DFT results

| crystal | space group | system | functional | remark | result |
|---|---|---|---|---|---|
| wurtzite GaN | P63mc | As on N's site next to P on N's site, charge +1, spin 1/2, about C1 symmetry, nucleus: Ga with 3 N at 1.92 to 1.93 Å and 1 As at 2.29 Å, 2.29 Å from the atom with the most spin, the higher in isotropic coupling's size of 2 such | DD-PBE0 on HSE06 geometries | the isotropic part lacks core polarization | isotropic ⁶⁹Ga hyperfine coupling a -30.5 MHz; axial ⁶⁹Ga hyperfine coupling b (A∥ = a + 2b) -1.24 MHz |
| surface reaction cyclo[CH2CH2CH2CH2CHCH](ads) → cyclo[CH2CH2CH2CHCHCH](ads) + H(ads) on Pt(111) | - | - | optB88-vdW//rev-vdW-DF2 | not checked against measurements | reaction energy (each species adsorbed separately) -0.24 eV |
| indium gallium zinc oxide | #160 | substitutional beryllium impurity at the gallium site, ordered structure, charge state +1, phonon-carrier scattering neglected, defect concentration 1×10²⁰ cm⁻³, directionally averaged | HSE06 (partly with r2SCAN force constants) + T-matrix and Boltzmann transport | the same calculation in r2SCAN missed its lab check on dopants that give free carriers; the real, disordered material conducts heat much less well | lattice thermal conductivity at 300 K (with only the defect's mass change) 23.8 W/(m K) |
| non-polar orthorhombic (Pbcn) HfO2 with N on 3.12% of the anion sites and compensating vacancies on 1.56% of the O sites | - | coherent with the polar phase's (111) plane at +2% biaxial strain, in its own energetically preferred orientation, Hf32O61N2 simulation cell | r2SCAN | not checked against measurements | shortest edge of the pseudocubic cell 5.014 Å; middle edge of the pseudocubic cell 5.206 Å; longest edge of the pseudocubic cell 5.541 Å |
| CH3OH on Rh(111) in the presence of preadsorbed EtCp (1.9 ligands/nm²) | - | supercell area of 1.57 nm² | rev-vdW-DF2 | this method missed its lab check on clean surfaces | adsorption energy (negative if bound) -0.60 eV |
| bilayer of SnSSe (S-Sn-Se from the bottom) on GaSe with its upper layer shifted 5/12 of the cell's long diagonal from AbbA AbC stacking | - | stacking letters from the bottom up, uppercase anions and lowercase cations, common strained lattice, AbbA BcA at a shift of 1/3 | r2SCAN+rVV10 | not checked against measurements | energy relative to AbbA BcA stacking 9.89 meV per unit cell; interlayer spacing between the facing atomic planes 3.217 Å; electrostatic potential step (vacuum above minus below) 213.6 mV |
| diamond cubic Si | Fd-3m | interstitial Co, charge 0, spin 1/2, about D3d symmetry, nucleus: Si with 4 Si at 2.35 to 2.36 Å, 7.05 Å from the atom with the most spin, mean of 12 alike | DD-PBE0 on HSE06 geometries | not HSE06's ground state; the isotropic part lacks core polarization | isotropic ²⁹Si hyperfine coupling a 0.78 MHz; axial ²⁹Si hyperfine coupling b (A∥ = a + 2b) -0.14 MHz |
| Nb adatom on free-standing 1H-WS2 monolayer with a WS_6 vacancy, one W removed with all six nearest S | - | - | rev-vdW-DF2 on r2SCAN+rVV10 geometries | not checked against measurements; the empty opening is metastable; leaving the opening costs more | barrier to pass through the sheet from where it lands 0.25 eV |
| hydroxylated monoclinic HfO2(-111) surface (2.3 terminal OH/nm², 2.3 bridging OH/nm²) | - | C atom (in C12H29N3Ta; bonded to 2 H, N and C; one of 4 alike) of the adsorbed product of the step O-H* + Ta(NtBu)(NEt2)3 → O-Ta(NtBu)(NEt2)2* + HNEt2, surface coverage 0.76 nm⁻² | HSE06 ΔSCF on r2SCAN+rVV10 geometries | not checked against measurements; the product may have lower forms | core-level C 1s binding-energy shift (relative to C bonded to 2 H, N and C in gaseous Ta(NtBu)(NEt2)3, a mean over 6 such atoms) -0.42 eV |
| intact C–O bond near the interface between SiO2 and 4H-SiC(1-100) | - | 0.4 Å into the amorphous SiO2 from interface 1, total charge 0, reaction: C-O + H2 → C-H + H-O | RPBE | one path at one site in one model; may include a change elsewhere in the stack; not checked against measurements | energy of the initial state relative to the neutral site alone and H2 in the gas 0.71 eV; energy of the transition state relative to the neutral site alone and H2 in the gas 3.01 eV; energy of the final state relative to the neutral site alone and H2 in the gas -0.85 eV |
| ordered Hf0.5Zr0.5O2 | #4 | substitutional palladium impurity at the hafnium site, ordered alloy, chemical potentials referenced to the elemental phases | HSE06 | a hybrid suits this metal reservoir poorly; not checked against measurements | formation energy with Fermi level in mid gap 10.19 eV; most stable charge with Fermi level in mid gap -2 e; formation energy with Fermi level at valence band top (charge +2) 9.67 eV; formation energy with Fermi level at valence band top (charge +1) 10.36 eV; formation energy with Fermi level at valence band top (charge 0) 11.20 eV; formation energy with Fermi level at valence band top (charge -1) 13.18 eV |
| α-quartz SiO2(0001) with 9.7 F per nm² | - | etch step (*O)2SiF2 + HF(g) + NH3(g) → (*O)SiF3 + *OH + NH3(g) (HF breaking the Si-O back bond, with NH3 as the proton's relay), 1.44 nm² cell | HSE06-D3(BJ)//r2SCAN+rVV10 | not checked against measurements | reaction energy (from the separated reactants to the separated products) 0.04 eV; reaction energy (from the separated reactants to the separated products, at the best site found) -0.28 eV; reaction energy (from the separated reactants to the adsorbed products, before desorption) -0.65 eV |
| amorphous oxide of Ga and Zn in the atomic ratio 5:1 | - | Ga atom (bonded to 4 O; 2.31 Å from the defect) at an O vacancy (charge +2; the missing O was bonded to 3 Ga; nearest metals Ga at 1.9 Å, Ga at 2.2 Å, Ga at 2.3 Å, Ga at 3.0 Å and Ga at 3.5 Å) | r2SCAN | such values missed their lab check; a learned potential made the glass | quadrupole coupling C_Q of ⁷¹Ga 10.3 MHz; field-gradient asymmetry η 0.72 |
| R3m-phase InGaZnO4 doped on the Zn site at Re/(Re + Zn) = 11.1 at.% (1.4×10²¹ Re atoms/cm³) | - | crystal with Ga and Zn in separate layers, periodic array of neutral dopants, at the undoped r2SCAN lattice, site symmetry 1 | r2SCAN | not checked against measurements; the cell's shape limits the site symmetry; another form is close in energy, and other methods may prefer it | mean nearest-neighbor distance of Re 2.090 Å; shortest nearest-neighbor distance of Re 2.012 Å; longest nearest-neighbor distance of Re 2.268 Å; displacement of Re from the lattice site 0.32 Å; mean nearest-neighbor distance of the replaced atom in the undoped host 1.987 Å |
| fluorinated bixbyite Y2O3(111), with 3.1 F per nm² | - | reaction Y* + 3 F* + PMe3(g) → Y vacancy + YF3(PMe3)(g) at a top Y atom (originally bonded to 3 O and 3 F), 1.94 nm² cell | RPBE//r2SCAN+rVV10 | not checked against measurements | overall reaction energy per atom removed 5.14 eV |
| second intermediate along the reaction coordinate for Sn–O cleavage by HF2⁻ in water (SnO2 modeled as a Sn(OH)2F-OSn(OH)3 cluster) | - | 3 further explicit waters, etchant at 1 mol/L, a path on which the metal first binds the new group; at this point: with the bond whole and a new group other than water on the metal | ωB97M-V/SMD//B3LYP-D4 | - | Sn-O Wiberg bond order (bond to the leaving group) 0.40; intrinsic atomic orbital charge on the central Sn 2.06 e; intrinsic atomic orbital charge on the leaving O -0.86 e |
| H interstitial near the HfO2/GaAs(110) interface | - | 0.2 Å into the GaAs from interface 2, the lower (110) face of GaAs against HfO2, bonded to 1 O at charge +1, bonded to 2 Hf at charge -1 | TASK | one site in one model; a metastable level in HSE06; the same calculation in HSE06 missed its lab check | transition level above valence band of GaAs (+1/0) 1.31 eV |
| alpha-alumina | - | substitutional hafnium impurity at the aluminum site complexed with a missing aluminum atom, charge +1, spin 3/2, about C1 symmetry, nucleus: O with 4 Al at 1.87 to 1.99 Å, 4.85 Å from the atom with the most spin | DD-PBE0 on HSE06 geometries | the ground state is unsure | isotropic ¹⁷O hyperfine coupling a -10.9 MHz; axial ¹⁷O hyperfine coupling b (A∥ = a + 2b) -7.36 MHz; quadrupole coupling eQVzz/h of ¹⁷O 3.04 MHz; net spin on the atom (in its Voronoi cell) 0.124 electrons |
| shorted capacitor of tetragonal (P42/nmc) Hf0.5Zr0.5O2 (100) between O-ended IrO2(100) electrodes | - | 8 cation planes thick, ordered alloy, clamped to the polar phase's lattice, pseudocubic indices, fourfold axis in the plane along the polar phase's long axis, rutile IrO2 strained to fit the film, abrupt single-domain model | r2SCAN+rVV10 | the same calculation in HSE06 missed its lab check; an electrode reconstructed | electron barrier (mean of both interfaces) 2.66 eV; hole barrier (mean of both interfaces) 2.05 eV |
| GaF3(01-12) at its fivefold site | - | reaction Ga(acnac)2* + F* + Hacnac(g) → Ga(acnac)3* + HF(g) (acnac = 4-iminopent-2-en-2-olate) at a top Ga atom (originally bonded to 5 F), 2.01 nm² cell | HSE06-D3(BJ)//r2SCAN+rVV10 | not checked against measurements; a state may be metastable | reaction energy of the ligand's uptake 0.25 eV |
| Bi3/MoS2 monolayer, freestanding, with 1 in 16 top S atoms vacant | - | lowest-energy flat-lying configuration | r2SCAN+rVV10 | the flat form isn't level | shortest Bi-Bi distance within the cluster 2.88 Å; shortest distance to a surface S atom 2.99 Å; net Bader charge on the cluster 0.59 e; net Hirshfeld spin moment on the cluster 0.0 μB; adhesion energy against the free cluster frozen in this shape (positive if bound) 1.52 eV |
| clean GaSb (110) | - | reaction AsH3(g) → AsH2* + H* (dissociative adsorption; AsH2 goes to the Ga atom and H to the Sb atom) at two bonded surface atoms (bare Ga and bare Sb), 1.58 nm² supercell | r2SCAN+rVV10 | - | As-Ga distance at the transition state (a bond that the reaction forms) 2.60 Å; H-Sb distance at the transition state (a bond that the reaction forms) 2.10 Å; As-H distance at the transition state (a bond that the reaction breaks) 2.07 Å; lower bound on the transition state's imaginary frequency 583 cm-1 |
| 4H-silicon carbide | #186 | substitutional magnesium impurity at the silicon site complexed with a substitutional oxygen impurity at the carbon site, 4H host, C-sublattice h site and Si-sublattice k site, +1 charge state, spin-1/2, near-C1 symmetry | r2SCAN on HSE06 geometries | - | net spin on all the C atoms 0.92 electrons; net spin on all the Mg atoms 0.05 electrons; net spin on all the O atoms 0.00 electrons; net spin on all the Si atoms 0.03 electrons |
| Pd2Si | P-62m | Zn on Si's site, the lowest of the inequivalent sites, rich limits set by the pure elements or spontaneous vacancies, ignoring other compounds | r2SCAN | not checked against measurements | solution energy (Pd-rich, Zn from bulk Zn) -1.63 eV; solution energy (Si-rich, Zn from bulk Zn) 0.45 eV |
| pristine (110) surface of rutile SnO2 | - | ordered monolayer of the amine C18H39N (R-NH2 → RNH2*, R = octadecyl) | r2SCAN+rVV10 on rev-vdW-DF2 geometries | not checked against measurements; sensitive to the slab's thickness; a small difference, which magnifies errors; at one density or more, not every molecule is bonded to the surface | reaction energy per added molecule (on going from 3.11 to 4.66 per nm², negative if favourable) -1.7 eV |
| Ga2O3 (amorphous) | - | metal atom (of those within 4 Å) whose 1s level changes most at interstitial H (charge +1) | HSE06 on r2SCAN geometries | such values missed their lab check; a learned potential made the glass; some sites include a lasting rearrangement of the glass | size of the quadrupole coupling C_Q of ⁷¹Ga (mean over the 3 sites where it's bonded to 6 O) 10.9 MHz |
| vanadium disilicide | #180 | interstitial bromine diffusion, Br on the Si site with that atom kicked out in the ground state, at the highest saddle point for 3D diffusion, where Br has 2 V and 6 Si neighbors and host Si is off-lattice | r2SCAN | - | vibrational energy ħω of Br in the fixed host (lower of two modes across the path) 30 meV; vibrational energy ħω of Br in the fixed host (higher of two modes across the path) 39 meV |
| a Ga dangling bond (backed by two As and one O) with Si in place of the Ga near the interface of Al2O3 on cation-terminated In0.5Ga0.5As(001) | - | 0.3 Å into the In0.5Ga0.5As from interface 2, the lower cation-terminated (001) face of In0.5Ga0.5As against Al2O3 | HSE06 | one site in one model; this method missed its lab check | transition level above valence band of In0.5Ga0.5As (+2/+1) 0.26 eV |
| C | Fd-3m | Ni on C's site, charge -1, spin 3/2, about Td symmetry | DD-PBE0 on HSE06 geometries | - | net spin on all the C atoms 1.61 electrons; net spin on all the Ni atoms 1.39 electrons |
| hexagonal lanthanum oxide | - | V_La-mediated Be_La diffusion, path: the lowest for long-range travel within one plane, charge -4 | PBEsol | the pair may not be bound; a rival form or path lies close; not checked against measurements | lowest principal value of the saddle's elastic dipole less the ground state's orientation average (positive if it expands the crystal) 4.1 eV; middle principal value of the saddle's elastic dipole less the ground state's orientation average (positive if it expands the crystal) 6.8 eV; highest principal value of the saddle's elastic dipole less the ground state's orientation average (positive if it expands the crystal) 22.0 eV |
| nickel germanide | #62 | MnP-type cell with c > a > b, [001] shear loading on (010), otherwise stress-free | r2SCAN | this method missed its lab check | ideal shear strength (first peak of the true stress) 5.14 GPa; ratio of the ideal strength to the shear modulus 0.062 |
| bare GaAs(110) | - | C atom (in C6H18N3Ti; bonded to 3 H and N; one of 6 alike) of the adsorbed product of the step Ti(NMe2)4 → Ti(NMe2)3* + NMe2*, coverage 0.74 per nm² | r2SCAN ΔSCF on r2SCAN+rVV10 geometries | its lab check passed, but had no case like this; the product may have lower forms | core-level C 1s binding energy (from the vacuum level of the adsorbate-free surface, calibrated to one measured line) 290.83 eV |